Cu2CdSnSe3S (space group Cm), interstitial Li by the study of a defect (r2SCAN, against HSE06's band edges) => E_f(defect) at EF = (EV + EC)/2 for the most favorable chemical potentials 0.60 eV, energy to form the interstitial from its elemental reservoir at a mid-gap Fermi level -1.29 eV
CuAg2PSe4 (space group I-4, #82), H at an interstitial site (H_{i}) by the study of a defect (r2SCAN, against HSE06's band edges) => E_f(defect) at EF = (EV + EC)/2 for the most favorable chemical potentials 1.45 eV